Calculated properties

Crystal; Symmetry; System; Method; Remark; Result
α-alumina; -; Ta_i, N↑ − N↓ equivalent to 1 μB at q = +4 and 0 μB at q = +3; hybrid DFT (HSE06); "the same atoms are lower as another defect; an unsure charge correction"; "generalized coordinate change ΔQ, charge states +4/+3 4.40 amu^½ Å; largest atom displacement on changing charge state, +4/+3 0.77 Å"
antiferrodistortive strontium titanate; -; V_Ti, spin state with total moment 1 μB for defect charge -1 and 0 μB for defect charge -2, metastable form of the defect at charge -2; DFT (r2SCAN); "one charge is never the lowest (negative U); depends on the cell's size; may include a distortion of the host itself"; "generalized coordinate change ΔQ, charge states -1/-2 3.32 amu^½ Å; largest atom displacement on changing charge state, -1/-2 0.31 Å"
4H-silicon carbide; -; V_Si–F_i center, Si(h) site, total magnetization 0 μ_B (q = +1) and 1 μ_B (q = 0); DD-r²SCAN; "the same atoms are lower as another defect; the spin is unsure"; "generalized coordinate change ΔQ, charge states +1/0 1.17 amu^½ Å; largest atom displacement on changing charge state, +1/0 0.20 Å"
monoclinic hafnium oxide; P21/c; Ba_Hf–F_O center, at the O site with 3 Hf neighbors (average distance 2.08 Å), spin moment 1 μB in the +2 charge state and 0 μB in the +1 charge state; HISS; -; "generalized coordinate change ΔQ, charge states +2/+1 3.78 amu^½ Å; largest atom displacement on changing charge state, +2/+1 0.21 Å"
bixbyite indium oxide; -; V_In–F_i center, at the In site with 6 O neighbors (average distance 2.19 Å), spin moment 1 μB in the -1 charge state and 0 μB in the -2 charge state; DD-r²SCAN; "one charge is never the lowest (negative U); the same atoms are lower as another defect; it has rearranged away from the named sites"; "generalized coordinate change ΔQ, charge states -1/-2 13.57 amu^½ Å; largest atom displacement on changing charge state, -1/-2 2.18 Å"
zinc-blende GaAs; F-43m; Zn on Ga's site next to a vacancy of Ga, net spin 2 μB at charge 0 and 1 μB at charge -1; HISS; "the same atoms are lower as another defect; it has rearranged away from the named sites"; "generalized coordinate change ΔQ, charge states 0/-1 14.28 amu^½ Å; largest atom displacement on changing charge state, 0/-1 1.40 Å"
C-type yttrium oxide; -; Zn_Y, at the Y site with 6 O neighbors (average distance 2.28 Å), spin moment 2 μB in the +1 charge state and 1 μB in the 0 charge state; DFT (r2SCAN); the same atoms are lower as another defect; "generalized coordinate change ΔQ, charge states +1/0 2.00 amu^½ Å; largest atom displacement on changing charge state, +1/0 0.11 Å"
Si2N2O; Cmc21; vanadium (V, which isn't a vacancy) on Si's site, net spin 2 μB at charge -1 and 3 μB at charge -2; hybrid DFT (HSE06); -; "generalized coordinate change ΔQ, charge states -1/-2 2.13 amu^½ Å; largest atom displacement on changing charge state, -1/-2 0.33 Å"
cubic diamond (carbon); -; As_C–H_i center, N↑ − N↓ equivalent to 0 μB at q = +2 and 1 μB at q = +1; hybrid DFT (HSE06); the pair isn't bound at some charges; "generalized coordinate change ΔQ, charge states +2/+1 1.59 amu^½ Å; largest atom displacement on changing charge state, +2/+1 0.66 Å"
cubic indium phosphide; F-43m; Tc_In, N↑ − N↓ equivalent to 2 μB at q = +2 and 1 μB at q = +1; hybrid DFT (HSE06); -; "generalized coordinate change ΔQ, charge states +2/+1 1.44 amu^½ Å; largest atom displacement on changing charge state, +2/+1 0.04 Å"
O interstitial near the amorphous ZrO2/amorphous Al2O3 interface; -; site 0.2 Å deep on the a-Al2O3 side of interface 2, coordination 1 Al + 1 O + 2 Zr for q = 0, 2 Al + 1 Zr for q = -2; hybrid DFT (HSE06); "one site in one model; a metastable level; this method missed its lab check; includes rebonding"; offset ΔQ of the potential energy minima in the configuration coordinate diagram, 0/-1 4.2 amu^½ Å
rock salt magnesium oxide; -; Cr_Mg, N↑ − N↓ equivalent to 2 μB at q = +2 and 3 μB at q = +1; hybrid DFT (HSE06); -; "generalized coordinate change ΔQ, charge states +2/+1 1.12 amu^½ Å; largest atom displacement on changing charge state, +2/+1 0.11 Å"
zircon (ZrSiO4); -; Y_Zr, N↑ − N↓ equivalent to 2 μB at q = +1 and 1 μB at q = 0; hybrid DFT (HSE06); -; "generalized coordinate change ΔQ, charge states +1/0 2.22 amu^½ Å; largest atom displacement on changing charge state, +1/0 0.21 Å"
interstitial O near the interface of monoclinic HfO2(001) on amorphous SiO2; -; 6.3 Å into the monoclinic HfO2 from interface 1, bonded to 3 Hf + 1 O at charge +2, bonded to 3 Hf at charge -2; hybrid DFT (HSE06); "one site in one model; a metastable level; this method missed its lab check; includes rebonding"; offset ΔQ of the potential energy minima in the configuration coordinate diagram, 0/-1 12.7 amu^½ Å
rutile GeO2; P42/mnm; Fe on Ge's site, net spin 3 μB at charge +1 and 2 μB at charge 0; HISS; -; "generalized coordinate change ΔQ, charge states +1/0 1.05 amu^½ Å; largest atom displacement on changing charge state, +1/0 0.05 Å"
β-silicon nitride; -; C_Si–Hf_Si center, N↑ − N↓ equivalent to 0 μB at q = -2 and 1 μB at q = -3; HISS; it has rearranged away from the named sites; "generalized coordinate change ΔQ, charge states -2/-3 1.24 amu^½ Å; largest atom displacement on changing charge state, -2/-3 0.13 Å"
H_i near the h-BN/1L-WSe2 interface; -; 3.3 Å into the h-BN from interface 2, bonded to 1 N at charge +1, bonded to 2 B at charge -1; HSE06+D3(BJ); "one site in one model; includes a wider rearrangement of the stack; not converged with the cell's size; this method missed its lab check; includes rebonding"; offset ΔQ of the potential energy minima in the configuration coordinate diagram, +1/-1 31.5 amu^½ Å
c-silicon; -; Al_Si–S_Si center, N↑ − N↓ equivalent to 0 μB at q = +1 and 1 μB at q = 0; HISS; -; "generalized coordinate change ΔQ, charge states +1/0 2.63 amu^½ Å; largest atom displacement on changing charge state, +1/0 0.28 Å"
cubic BAs; -; Cu on B's site, net spin 2 μB at charge 0 and 1 μB at charge -1; DD-r²SCAN; the spin is unsure; "generalized coordinate change ΔQ, charge states 0/-1 1.19 amu^½ Å; largest atom displacement on changing charge state, 0/-1 0.05 Å"
wurtzite gallium nitride; P63mc; P_N–V_N center, N↑ − N↓ equivalent to 1 μB at q = 0 and 0 μB at q = -1; DD-r²SCAN; -; "generalized coordinate change ΔQ, charge states 0/-1 2.65 amu^½ Å; largest atom displacement on changing charge state, 0/-1 0.17 Å"
h-boron nitride; P63/mmc; N_B, N↑ − N↓ equivalent to 1 μB at q = +1 and 0 μB at q = 0; hybrid DFT (HSE06); -; "generalized coordinate change ΔQ, charge states +1/0 1.79 amu^½ Å; largest atom displacement on changing charge state, +1/0 0.41 Å"
hexagonal lanthanum oxide; P-3m1; C_La, N↑ − N↓ equivalent to 1 μB at q = +2 and 0 μB at q = +1; hybrid DFT (HSE06); the same atoms are lower as another defect; "generalized coordinate change ΔQ, charge states +2/+1 4.02 amu^½ Å; largest atom displacement on changing charge state, +2/+1 0.27 Å"
β-gallium oxide; -; S_O–V_O center, 3-fold Ga-coordinated O site (mean distance 1.91 Å) and 4-fold Ga-coordinated O site (mean distance 2.01 Å), total magnetic moment 0 μB for q = +2 and 1 μB for q = +1, metastable configuration for q = +1; hybrid DFT (HSE06); one charge is never the lowest (negative U); "generalized coordinate change ΔQ, charge states +2/+1 2.70 amu^½ Å; largest atom displacement on changing charge state, +2/+1 0.15 Å"
IGZO (InGaZnO4); P2/m; Al_Zn–V_In center, ordered-cation cell, In site, coordination number 6 (O), d_avg = 2.19 Å, M = 1 μB (q = +1), M = 2 μB (q = 0), metastable at q = +1; hybrid DFT (HSE06); "the same atoms are lower as another defect; may be a broken-symmetry spin state; one charge is never the lowest (negative U); the spin is unsure"; "generalized coordinate change ΔQ, charge states +1/0 3.38 amu^½ Å; largest atom displacement on changing charge state, +1/0 0.22 Å"